First-principles data

* TiSi2C3 in P3m1: DFT-PBEsol (remark: without LO-TO splitting) highest phonon wavenumber at q = 0 (without LO–TO splitting) 817 cm⁻¹